Calculated properties

Tl4SrTeSe2 [I4/mcm] by r2SCAN+rVV10 => net spin moment 0.00 Bohr magnetons per atom
HfV2O7 [C2] by DFT (r2SCAN) => net spin moment 0.00 Bohr magnetons per atom